Compound	Case	Functional	Remark	Core-level Ga 2p binding-energy shift (relative to its element's mean in the defect-free film) [eV]
am-InGaZnO₄	Ga atom (neighbours O at 1.83, 1.85 and 1.90 Å; H at 1.58 Å; nearest metal Ga at 3.09 Å; 1.58 Å from the defect) at an O vacancy holding one H (charge +1; as H on metal; the missing O was bonded to 1 In and 3 Ga; nearest metals Ga at 2.0 Å, Ga at 2.3 Å, Ga at 2.4 Å, In at 2.5 Å and Ga at 3.7 Å)	HSE06 ΔSCF on r²SCAN geometries	not checked against measurements; a learned potential made the glass; without the cell's charged background, about 0.2 eV higher per unit of positive charge	-0.06